Simulation summary

At the LAK ΔSCF on r²SCAN geometries level, an O atom (neighbours Ga at 1.92 Å (which has 5 O), In at 2.08 Å (4 O), In at 2.10 Å (4 O); 2.61 Å from the defect) at interstitial H (charge -1; as H on metal; nearest metals Zn at 1.6 Å, In at 2.1 Å, Zn at 2.1 Å, Ga at 3.0 Å and In at 3.2 Å) in a-InGaZnO4 at a low density of 4.75 g/cm³ (remark: not checked against measurements; a learned potential made the glass; usually not the lowest form at this charge; without the cell's charged background, about 0.2 eV higher per unit of positive charge) shows an O 1s chemical shift in binding energy, referenced to the average of all O sites in the defect-free film of -0.33 eV.